Hf6RuIn2 intermetallic [P-62m, hexagonal], neutral Ru on the Hf site (14-fold site), 27-atom host supercell, chemical potentials taken from the elemental phases by TM (remark: doubtful: it includes the strain energy of another functional's geometry) → formation energy 0.7 eV
Ge11Si [C2, monoclinic], neutral vacant Ge site (site 4 of 6), Si-rich limit, 48-atom supercell by r²SCAN (remark: doubtful) → formation energy 2.8 eV
Sc6RuBi2 intermetallic [P-62m, hexagonal], neutral H interstitial, 27-atom host supercell, chemical potentials taken from the elemental phases by r²SCAN → formation energy -0.9 eV
BaAgSn intermetallic [P4/nmm, tetragonal], neutral Ag on the Sn site, 24-atom host supercell, chemical potentials taken from the elemental phases by PBEsol → formation energy 1.0 eV
TiCoAl4 intermetallic [Amm2, orthorhombic], neutral vacant Al site (site 2 of 4), 36-atom host supercell, chemical potentials taken from the elemental phases by r2SCAN+rVV10 → formation energy 1.8 eV
NiCu4 intermetallic [I4/mmm, tetragonal], neutral vacant Cu site (next to 8 Cu and 4 Ni), Ni-rich limit, 25-atom supercell by HSE06 (remark: doubtful: it includes the strain energy of another functional's geometry) → formation energy 1.3 eV
CdZn2O3 [P21], neutral Zn vacancy (site 1 of 2), 24-atom cell, from the pure elements by MACE-MPA-0 (machine-learned potential) → formation energy 5.0 eV
In2Ga2P3As [Fmm2, orthorhombic], neutral O interstitial, 32-atom host supercell, chemical potentials taken from the elemental phases by PBEsol → formation energy -1.6 eV
yttrium ruthenium gallium germanide Y3RuGa3Ge2 [P31m, trigonal], neutral Ga on the Ge site, 27-atom host supercell, chemical potentials taken from the elemental phases by r²SCAN → formation energy 0.4 eV
TaW2Mo5 intermetallic [I4/mmm, tetragonal], neutral Mo on the W site, 32-atom host supercell, chemical potentials taken from the elemental phases by r²SCAN → formation energy 0.0 eV
Li2Cu2TeO6 [C2/m, monoclinic], neutral Cu on the Li site, 33-atom host supercell, chemical potentials taken from the elemental phases by PBEsol → formation energy 3.3 eV
strontium digermanide (SrGe2) [Pnma, orthorhombic], neutral vacant Ge site (site 3 of 3), Ge-rich limit, 24-atom supercell by PET-OMat-S (machine-learned potential) → formation energy 1.1 eV
silver tin telluride Ag2SnTe3 [Cc, monoclinic], neutral vacant Ag site (site 1 of 2), 36-atom host supercell, chemical potentials taken from the elemental phases by PET-OMAD-S (machine-learned potential) → formation energy 0.4 eV
barium zinc aluminum silicide BaZnAlSi2 [I-4m2, tetragonal], neutral vacant Si site, 25-atom host supercell, chemical potentials taken from the elemental phases by HSE06 (remark: doubtful: it includes the strain energy of another functional's geometry) → formation energy 1.0 eV
PbSn2SSe2 [I4/mmm, tetragonal], neutral vacant Sn site, 30-atom host supercell, chemical potentials taken from the elemental phases by HSE06 (remark: doubtful: it includes the strain energy of another functional's geometry) → formation energy 0.6 eV
Cd4OF6 [P42/nmc], neutral F vacancy (site 1 of 2), 44-atom cell, from the pure elements by PBEsol → formation energy 3.9 eV